Calculated properties

When Al(CH3)3 on the CH3-modified CuAl2(001) slab (θ phase, aluminum termination, initial CH3 surface density 4.1 per nm²) (periodic surface cell of 1.46 square nanometres) is calculated with rev-vdW-DF2 (remark: the surface itself rearranges), the shortest Al(adsorbate)–Al(surface) bond length is 2.70 Å, the minimum adsorbate–surface C–Al distance is 2.19 Å and the maximum Al-C bond length within the adsorbate is 2.16 Å.

When the point defect v_{Sc} in ScSi [Cmcm] is calculated with r2SCAN + transition-state theory with r2SCAN vibrations (remark: this method missed its lab check on diffusion in compounds), the lg D of the migrating defect in the [100] direction (a axis), D in cm² s⁻¹, 300 °C is -21.0.

We ran HSE06-D3(BJ)//r2SCAN+rVV10 with a ωB97M-V cluster correction on the etch step H2O2(g) → H2O (near the surface, with no covalent bond to it) + O (on its neighbour Si and a further Si), with the surface's Si-Si parted (the first reaction of H2O2 near the Ge-Si back bond of (*Si)2(*SiH)GeH) on Si0.5Ge0.5(100)-(2×1) surface, each dimer atom capped by one H (at a site where one Si atom starts bonded to Si at 2.35, Ge at 2.38, Ge at 2.40, Ge at 2.41 Å, 1.22 nm² cell) (remark: r2SCAN+rVV10 missed its lab check on barriers; another bond may react more easily; one random arrangement of the alloy) and found that its activation barrier relative to the adsorbed state is 1.19 eV, its saddle-point energy relative to the separated reactants is 0.93 eV, its activation barrier in the reverse direction is 6.13 eV and its overall barrier (largest rise from any state to a later one) is 1.19 eV.

We ran ωB97M-V//ωB97X-D3(BJ) on gaseous WMe (name: methyltungsten) and found that its W 6s weight in the excess-electron MO of the relaxed anion is 71 %, its W 5d weight in the excess-electron MO of the relaxed anion is 8 %, its fraction of the excess-electron orbital not spanned by the occupied free-atom shells at the anion equilibrium geometry is 17 % and its excess-electron orbital RMS radius (optimised anion) is 2.6 Å.

We ran PBEsol (partly with r2SCAN force constants) + T-matrix and Boltzmann transport on the point defect N_{O} in α-Al2O3 [R-3c] (q = +5, N relaxed off-site to a vacancy–interstitial-like geometry, no electron–phonon scattering, defect density 1e20 cm⁻³) (remark: the same calculation in r2SCAN missed its lab check on dopants that give free carriers; the defect's scattering is probably a little low) and found that its avg. phonon-defect scattering rate (ΔIFC only, f = 2 THz) is 4.1 ns⁻¹, its avg. phonon-defect scattering rate (ΔIFC only, f = 3 THz) is 23 ns⁻¹, its avg. phonon-defect scattering rate (ΔIFC only, f = 4 THz) is 130 ns⁻¹, its avg. phonon-defect scattering rate (ΔIFC only, f = 6 THz) is 370 ns⁻¹, its avg. phonon-defect scattering rate (ΔIFC only, f = 8 THz) is 340 ns⁻¹ and its avg. phonon-defect scattering rate (ΔIFC only, f = 12 THz) is 330 ns⁻¹.

We ran r2SCAN+rVV10 on polar Pca2₁ ZrO2 containing La on 12.5% of cation sites together with compensating O-site vacancies on 3.12% of O sites (fully relaxed (zero stress), one Zr28La4O62 SQS realization, single ferroelectric domain, Voigt axes 1 ∥ long lattice vector and 3 ∥ P counted from fluorite) (remark: not checked against measurements; the polar phase is strongly distorted; functionals disagree widely) and found that its piezoelectric coefficient d33 is -0.8 pm/V and its d33,f with in-plane substrate clamping, along c is -1.38 pm/V.

When the etch step (*O)2SiF2 + HCl(g) + NH3(g) → (*O)SiClF2 + *OH + NH3(g) (HCl breaking the Si-O back bond, with NH3 as the proton's relay; once the site has reacted with 1 HF) on a-SiO2 with 4.1 surface OH sites per nm² (cleavage of the 1.61 Å bond of the Si initially coordinated by F at 1.57 and 1.58 Å and O at 1.60 and 1.61 Å, cell area 1.45 nm²) is calculated with r2SCAN+rVV10 (remark: one patch of a glass that a learned potential made; one site of one small amorphous model; the saddle covers only a later part of the step; the surface is metastable, as it has a lower form), the change in the slab's outward dipole per simulation cell on going from the unreacted surface to the saddle point is -0.09 e Å.

We ran r2SCAN-D4//ωB97X-D3(BJ) on the gas-phase dissociative ionization e⁻ + IrCl2(OH) → IrCl(OH)⁺ + Cl + 2 e⁻ (remark: not checked against measurements; includes a large, rough spin-orbit shift; a ground state's spin is unsure) and found that its thermochemical onset at 0 K is 12.07 eV.

We ran ωB97X-D3(BJ) on gaseous GaH2(NEt2)⁺ (doublet, cation of: (diethylamido)dihydridogallium) and found that its zero-point energy correction is 4.165 eV.

We ran r2SCAN + T-matrix and Boltzmann transport on F on C's site in C [Fd-3m] (charge -1, 2 unpaired electrons, no free-carrier scattering, 1e20 defects/cm³, 300 K, relaxation-time approximation) (remark: this method missed its lab check on dopants that give free carriers; leaves out scattering by the defect's spin or reorientation) and found that its frequency at which the cumulative κ_L reaches 50% of its total is 5.4 THz and its phonon mean free path at 50% cumulative thermal conductivity is 1200 nm.

When a C atom (bonded to 3 H and Al, and to Ti of the surface) of intact adsorbed AlMe2Cl on pristine TiN(100) (surface concentration Γ = 0.86 nm⁻²) is calculated with r2SCAN on r2SCAN+rVV10 geometries, the ground-state Bader charge of C is -0.79 e, the Bader charge of C with the core hole (hole charge included) is -1.42 e and the change in adsorbate Bader electron population from the ground state to the core-hole state (overestimates electron transfer) is 0.34.

We ran r²SCAN on polar orthorhombic (Pca21) HfO2 with Ce on 6.25% of the cation sites (lattice-matched to the polar phase's (111) plane under +1% biaxial strain, own minimum-energy orientation, cation disorder from a single Hf30Ce2O64 SQS) (remark: not checked against measurements) and found that its relative energy with respect to the ferroelectric Pca2_1 film is 0.0 meV per formula unit.

When a coherent periodic TiO2/SnO2 multilayer in the anatase structure with (001)-oriented layers (fully relaxed P-4m2 cell, repeat of 3 + 1 cation layers) is calculated with r2SCAN+rVV10 (remark: not checked against measurements), the effective number of nearest neighbors around Sn is 5.8, the largest Sn displacement magnitude u_max from ideal positions is 0.00 Å and the largest O displacement magnitude u_max from ideal positions is 0.16 Å.

When arsenic incorporated at one Al lattice site 5.3 Å beneath the Al3Ta(110) surface (Al-terminated) is calculated with RPBE on rescaled rev-vdW-DF2 geometries (remark: the same calculation in rev-vdW-DF2 missed its lab check on pure metals), the formation energy of substitutional As at the Al site relative to AsH3(g) − 3/2 H2(g) and Al(s) is 0.62 eV.

We ran r²SCAN on cleavage through a sheet of P on Si sites in the (111) plane of Si [Fd-3m] (1.95 P per nm² or 1 per 4 primitive cells of the plane, neutral cell, cut between atomic planes 2.36 Å apart) (remark: not checked against measurements) and found that its change in rigid work of separation per P atom relative to the pure crystal is -1.55 eV, its maximum traction under rigid separation is 19.3 GPa and its relative change in peak traction with respect to the pure crystal is -13.0 %.

We ran PBEsol ΔSCF on r2SCAN+rVV10 geometries on a C atom (in C9H17HfN2O3; bonded to 3 H and N; one of 3 alike) of the adsorbed product of the step O-Hf(C5H5)(NMe2)2* + O3 → O-Hf(C5H5)(NMe2)(NMeCH2-OOOH)* (earlier: HfCp(NMe2)3 binds at O-H and loses NMe2 as HNMe2) on hydroxylated monoclinic HfO2(-111), with 2.3 terminal OH and 2.3 bridging OH per nm² (coverage 0.76 per nm²) (remark: not checked against measurements; the product may have lower forms) and found that its C 1s binding energy shift vs. C bound to 3 H and N in HfCp(NMe2)3 vapor is -0.55 eV.